Computed values

Sn2Ag3Ge3P6 (space group I-43m, #217), carriers: electrons
functional: HSE06 with spin-orbit coupling where it matters, over all directions
conduction-band effective mass: 0.25 m₀

Ti3Al2Si2O13 (space group P312, #149)
functional: r2SCAN, of the electrons alone, at long wavelengths
optical birefringence: 0.220
optical index n: 2.004

kolymite (Hg6Cu7)
functional: r²SCAN
modulus of rigidity: 12.6 GPa
Young's modulus: 35.8 GPa

In6Sn5 (space group I4/mmm)
functional: PBEsol
ΔE_f: 0.01 eV per atom

Zr5Si3B (space group P6_3/mcm, #193)
functional: r²SCAN
net magnetic moment μ: 0.00 Bohr magnetons per atom

Zn2Ir (space group I4/mmm, #139)
functional: r²SCAN
D_calc: 13.15 g cm⁻³
decomposition energy (negative if stable): 68 meV/atom
energy of cohesion: 3.58 eV per atom
DOS(E_F): 0.23 per eV per atom

WSI (space group F-43m, #216)
functional: r²SCAN
net magnetic moment μ: 0.00 Bohr magnetons per atom

Ti3CsTe3 (space group P6_3/m, #176)
functional: r2SCAN+rVV10
B_0: 24 GPa

CuGe2O5 (space group Pnma)
functional: HSE06
calculated VBM–CBM gap: 4.33 eV

ZrScAcBaO6 (space group P1, #1)
functional: r²SCAN
net magnetic moment μ: 0.00 Bohr magnetons per atom

NbTiSrTl5Se8 (space group P2_12_12, #18)
functional: r2SCAN+rVV10
calculated VBM–CBM gap: 2.01 eV

Li2ZnI4 (space group Fd-3m)
functional: DD-r2SCANH with spin-orbit coupling
E_g^dir − E_g (DD-r2SCANH): 0.00 eV